gas-phase dissociative ionization e⁻ + SbCl3(OMe2) → SbCl2(OMe2) + Cl⁺ + 2 e⁻; r2SCAN-D4//ωB97X-D3(BJ) (remark: not checked against measurements); minimum energy thermochemically required for the reaction at 0 K: 16.47 eV